MoO2/Mo(211) interface with a thin melt-quenched MoO2 layer on bcc Mo, layer coverage 41 nm⁻², mean over 2 configurations, surface supercell area 146 Å² by DFT-r2SCAN (remark: not checked against measurements; a learned potential made the layer; a lower electronic state was found but not used) => share of surface-reflected electrons that conserve k∥ 0.39, fraction of electrons undergoing interband reflection 0.37
fcc Ir(110) with one adsorbed Cl atom per cell, 125 Å² surface cell by DFT-r2SCAN (remark: not checked against measurements) => share of surface-reflected electrons that conserve k∥ 0.83, fraction of electrons undergoing interband reflection 0.29